Computed values

compound & symmetry & system & functional & remark & result \\
\hline
SiGe5N8 & R-3m & - & TPSS & - & hole mass (harmonic mean over directions) 0.756 m_e \\
CrF3 (10-10) surface & R-3c & 4.3 Å thin film & DFT (r2SCAN) & doubtful: it includes the strain energy of another functional's geometry & surface energy 0.7 J/m² \\
WMo3S6Se2 & P3m1 & bromine replacing selenium (BrSe) (next to 3 W), site fraction 1/6 & MACE-MPA-0+D3(BJ) (machine-learned potential) & - & substitution energy 0.6 eV \\
tetragonal WO3 (100) surface & P4/ncc & 10.7 Å thin film & DFT (PBE) & - & ionization potential 8.6 eV \\